DFT results

Q: What does r²SCAN-L give for RuO<sub>2</sub> (P4<sub>2</sub>/mnm, #136)?
A: The density of states within about 0.4 eV of the Fermi level is 0.657 states/eV per atom.

Task: estimate the r²SCAN result for a Zn-on-In substitution (site 2 of 4) in Ni<sub>6</sub>CuIn<sub>5</sub> (P-6m2, #187) (1 of 15 replaced).
Answer: density of states within about 0.4 eV of the Fermi level 0.537 states/eV per atom

Task: estimate the vdW-DF3-opt2 result for the neutral C interstitial in LaPt<sub>2</sub>ZnSi (P4/nmm, #129) (30 atoms per supercell).
Answer: density of states within about 0.4 eV of the Fermi level 0.550 states/eV per atom

Task: estimate the HSE06 result for a neutral Bi-site vacancy in HfZrBi (I4mm, #107) (27 atoms per supercell).
Answer: density of states within about 0.4 eV of the Fermi level 0.667 states/eV per atom

Task: estimate the r²SCAN+rVV10 result for a Mg-on-Cu substitution in Cu<sub>2</sub>GeTe<sub>3</sub> (Cm, #8) (1 of 10 replaced).
Answer: density of states within about 0.4 eV of the Fermi level 0.198 states/eV per atom

Q: What does r²SCAN give for HfTiInAl (P4mm, #99)?
A: The density of states within about 0.4 eV of the Fermi level is 0.697 states/eV per atom.

Task: estimate the BEEF-vdW result for ordered Ni<sub>3</sub>In<sub>0.5</sub>Al<sub>0.5</sub> (P4/mmm, #123).
Answer: density of states within about 0.4 eV of the Fermi level 0.956 states/eV per atom, spin polarisation near the Fermi level -28.54 % and largest spin moment on one atom 0.334 μB

Q: What does PBEsol give for Ru20CuRh11Pt8 (P3m1)?
A: The density of states within about 0.4 eV of the Fermi level is 1.137 states/eV per atom.

Task: estimate the PBEsol result for a substitutional Cr atom in fcc Ir (1 of 27 replaced).
Answer: density of states within about 0.4 eV of the Fermi level 0.849 states/eV per atom

Task: estimate the LDA result for G-phase MnAl<sub>12</sub>.
Answer: density of states within about 0.4 eV of the Fermi level 0.303 states/eV per atom

Q: What does optB88-vdW give for NaCl-type AgF?
A: The density of states within about 0.4 eV of the Fermi level is 0.694 states/eV per atom.

Q: What does r²SCAN+SOC give for a neutral Nb-site vacancy (site 1 of 4) in Zr<sub>3</sub>Nb<sub>4</sub>N<sub>7</sub> (Cm, #8) (42 atoms per supercell)?
A: The density of states within about 0.4 eV of the Fermi level is 0.316 states/eV per atom.

Task: estimate the PBEsol result for a neutral Sc-on-Rh antisite (14-fold site) in ScRh4Ga3 (R-3m) (32-atom cell).
Answer: density of states within about 0.4 eV of the Fermi level 0.390 states/eV per atom

Task: estimate the optB88-vdW result for epsilon-Ti<sub>2</sub>N (P4<sub>2</sub>/mnm, #136).
Answer: density of states within about 0.4 eV of the Fermi level 0.538 states/eV per atom

Task: estimate the HSE06 result for a neutral C interstitial in WPtAl (I-4m2) (24-atom cell).
Answer: density of states within about 0.4 eV of the Fermi level 0.368 states/eV per atom

Task: estimate the rSCAN result for CoAl<sub>3</sub> (Cmcm, #63).
Answer: density of states within about 0.4 eV of the Fermi level 0.287 states/eV per atom

Q: What does LDA give for a P-on-N substitution (next to 2 Mg and 4 Zr) in MgZr<sub>3</sub>N<sub>4</sub> (I4/mmm, #139) (1 of 20 replaced)?
A: The density of states within about 0.4 eV of the Fermi level is 0.224 states/eV per atom.

Task: estimate the HSE12 result for a Pt-on-Ni substitution in Mg<sub>5</sub>Ni (P-62m, #189) (1 of 6 replaced).
Answer: density of states within about 0.4 eV of the Fermi level 0.302 states/eV per atom

Q: What does LDA give for BaAl<sub>2</sub>Sn<sub>2</sub> (I4/mmm, #139)?
A: The density of states within about 0.4 eV of the Fermi level is 0.349 states/eV per atom.

Q: What does HSE06 give for CaCuSn (P4/nmm, #129)?
A: The density of states within about 0.4 eV of the Fermi level is 0.392 states/eV per atom.

Task: estimate the HSE06 result for neutral antisite Mo on the Zr sublattice in ZrMo<sub>2</sub>N<sub>3</sub> (P6<sub>3</sub>/mcm, #193) (36 atoms per supercell).
Answer: density of states within about 0.4 eV of the Fermi level 0.348 states/eV per atom

Q: What does HSE06 give for neutral antisite Pd on the Si sublattice in PtPdSi (P4/nmm, #129) (24 atoms per supercell)?
A: The density of states within about 0.4 eV of the Fermi level is 0.280 states/eV per atom.

Q: What does TM give for a Ta-on-W substitution (site 2 of 2) in TiW<sub>2</sub>NbO<sub>8</sub> (Pmm2, #25) (1 of 4 replaced)?
A: The density of states within about 0.4 eV of the Fermi level is 0.439 states/eV per atom.

Q: What does HSE06 give for neutral antisite Ag on the Al sublattice (site 1 of 3) in AgAl<sub>6</sub> (R-3m, #166) (28 atoms per supercell)?
A: The density of states within about 0.4 eV of the Fermi level is 0.300 states/eV per atom.